{"compound": "Zn4SSe2Te", "space_group": "Pmm2", "method": "HSE06", "theoretical bandgap [eV]": 2.10}
{"compound": "VWTa2C4", "space_group": "Pmm2", "method": "PBEsol", "electron-phonon resistivity at 300 K [uOhm cm]": 68.1}
{"compound": "SrLaZnNbO6", "space_group": "P1", "method": "HSE06", "remark": "doubtful", "compression modulus [GPa]": 151}
{"compound": "PtTi2", "space_group": "I4/mmm", "method": "PBEsol", "C13 [GPa]": 136.8, "C33 [GPa]": 237.2, "C44 [GPa]": 104.7, "ν (Hill average)": 0.304, "longitudinal sound speed in the polycrystalline material [km/s]": 5.221, "shear sound speed (polycrystalline) [km/s]": 2.772}
{"compound": "ordered Mg0.5Hg0.5Te", "space_group": "P-4m2", "system": "-1% biaxial strain in the (001) plane", "method": "PBEsol", "E_strained − E_unstrained [meV per atom]": 0.803, "mean in-plane stress (negative in compression) [GPa]": -0.383}
{"compound": "Sc2NiSiO6", "space_group": "R-3", "method": "PBEsol+SOC", "highest spin magnetic moment among all atomic sites [μ_B]": 1.539, "maximum absolute site-resolved orbital moment m_orb [μ_B]": 0.135}
{"compound": "ordered Mg0.5Cd0.5S", "space_group": "Pm", "method": "PET-MAD-S 1.6 (machine-learned potential)", "average volume per atom [Å³/atom]": 25.6}
{"compound": "ZrNaO3", "space_group": "C2/m", "method": "LDA", "average volume per atom [Å³/atom]": 12.8}
{"compound": "NiCoV10", "space_group": "C2/m", "method": "MACE-MPA-0 (machine-learned potential)", "enthalpy of formation [eV/atom]": -0.08}
{"compound": "ZrNi2Ge2", "space_group": "I4/mmm", "method": "HSE12s+SOC", "density of states within about 0.2 eV of the Fermi energy [states/eV per atom]": 0.361}
{"compound": "AlScYN3", "space_group": "P3m1", "system": "+0.8% uniaxial strain along [1-100]", "method": "LAK", "theoretical bandgap [eV]": 0.96}
{"compound": "Zn2BeS2Se", "space_group": "P3m1", "method": "PBEsol", "average volume per atom [Å³/atom]": 18.5}
{"compound": "PdCaP2O6", "space_group": "R3", "method": "MACE-MPA-0 (machine-learned potential)", "average volume per atom [Å³/atom]": 18.2}
{"compound": "ordered MgSe0.4Te0.6", "space_group": "I-4m2", "method": "PET-OMAD-S (machine-learned potential)", "average volume per atom [Å³/atom]": 30.3}
{"compound": "TaLiO2", "space_group": "P6_3/mmc", "method": "rSCAN", "theoretical bandgap [eV]": 2.11}
{"compound": "Hg3ZnS3Se", "space_group": "Pm", "method": "PBEsol", "compression modulus [GPa]": 60}